First-principles data

Within r2SCAN meta-GGA, HfTaAlC (P6_3mc) is found to have a shear modulus of 128 GPa and a Young's modulus of 309 GPa.
Within Boltzmann equation in r²SCAN, CaAl2O4 (P2_1/m) is found to have a share of the lattice thermal conductivity that is tunnelling between modes at 300 K by the Boltzmann equation in r2SCAN of 3.25 %, a ratio of the best direction's lattice thermal conductivity to the worst's at 300 K by the Boltzmann equation in r2SCAN of 1.78, a lattice thermal conductivity in r2SCAN at 300 K in the worst direction of 12.2 W/(m K), a mean width of the phonons, as a share of their frequency, at 300 K by the Boltzmann equation in r2SCAN of 1.06 % and a mean lattice thermal conductivity at 300 K by the Boltzmann equation in r2SCAN of 16.68 W/(m K).
Within Boltzmann equation in the hybrid HSE06+D3, tetradymite-type Sb2Te2Se (temperature: 300) (remark: k-mesh untested) is found to have a mean lattice thermal conductivity at 300 K by the Boltzmann equation in HSE06 of 2.36 W/(m K), a lattice thermal conductivity in its worst direction at 300 K by the Boltzmann equation in HSE06 of 0.70 W/(m K) and a ratio of the best direction's lattice thermal conductivity to the worst's at 300 K by the Boltzmann equation in HSE06 of 4.55.
Within r2SCAN meta-GGA, Al8GeO14 (Pmc21) is found to have a formation energy of -3.0 eV/atom.
HgBeS2 (I-42d) (bands: hse06, direction: fastest, kelvin: 300, field: 100, length: 50, alpha: 0.34) was studied in ensemble Monte Carlo (on r²SCAN's valleys corrected by HSE06, with an input set by hand) (remark: with an input chosen by hand), where its mean velocity of electrons over their first 50 nm at 100 kV/cm equals 1.73 10⁷ cm/s and its electron mobility along the field by Monte Carlo equals 240 cm²/(V s).
Within r²SCAN+rVV10, BaCo2P2 (I4/mmm) (remark: the magnetic order is undecided) is found to have a magnetic moment of 0.2 μB/atom.
Within r²SCAN+rVV10, Ti2NbPd (P4/mmm) is found to have a magnetic moment of 0.0 μB/atom.
Within r2SCAN meta-GGA, alpha-BiB3O6 is found to have a shear modulus of 32 GPa and a Young's modulus of 79 GPa.
Sr2RhO4 (I4_1/acd) was studied in r²SCAN, with independent particles, where its film's extinction coefficient k at 248 nm equals 0.60 and its film's refractive index n at 248 nm equals 2.36.
La2Pd2Al (Immm) was studied in r2SCAN meta-GGA, where its bulk modulus equals 82 GPa.
Y4AgHg3 (I4/mmm) was studied in r²SCAN+rVV10, where its density equals 8.97 g/cm³, its energy above competing phases equals -1 meV/atom, its cohesive energy equals 3.39 eV/atom and its states at Fermi level equals 0.64 per eV per atom.
Within r2SCAN meta-GGA, Er3B5O12 (Pmna) is found to have a free path beyond which half of the heat is carried at 300 K by the Boltzmann equation in r2SCAN of 85.2 nm, a mean lattice thermal conductivity with one isotope of each element at 300 K by the Boltzmann equation in r2SCAN of 7.91 W/(m K) and a share of the heat-carrying phonons' scattering that is by four-phonon collisions at 300 K by the Boltzmann equation in r2SCAN of 4.9 %.
The (130) surface of PaCl5 (C2/c) was studied in r²SCAN+rVV10, where its surface energy equals 0.1 J/m2.
Li4Sm3Ge4 (Immm) was studied in r2SCAN meta-GGA, where its resistivity at 300 K equals 40 μΩ cm.
Ca3SiN3 (R-3) was studied in GW (G0W0 from r²SCAN), where its calculated band gap equals 1.4 eV.
Sb2Si3O9 (P63/m) was studied in HSE06+D3, where its calculated least direct gap equals 5.79 eV, its density equals 4.21 g/cm³ and its energy above competing phases equals -6 meV/atom.
SrReN3 (P21/c) was studied in r²SCAN+rVV10, where its magnetic moment equals 0.0 μB/atom.
Within r²SCAN, without spin-orbit coupling, over all directions, TlGaTe2 (I4/mcm) is found to have an electron effective mass of 0.37 m_e.
Within r2SCAN meta-GGA, the (211) surface of Mn2Co4NiSiB2 (P4/mbm) is found to have a surface energy of 2.7 J/m2.
ScTc (Pmma) was studied in r²SCAN, from the optical spectrum, where its plasma energy of the free electrons equals 4.98 eV.
Within strained cells' stresses (r²SCAN+rVV10), BaSnS2 (P2_1/c) is found to have a longitudinal modulus, as AMSET was given it of 56 GPa.
Ti2Ge3(130) surface (Cmce) was studied in r2SCAN meta-GGA, where its surface energy equals 1.3 J/m2.
Within HSE06 with spin-orbit coupling where it matters, averaged at 300 K, over all directions, SrCaYRuO6 (Pc) (remark: without spin-orbit coupling) is found to have a mean hole mass in HSE06 of 3.63 mₑ.
Within r2SCAN meta-GGA, LuMoO4 (P-1) is found to have a calculated Kane energy of the transition across the least direct gap of 0.11 eV.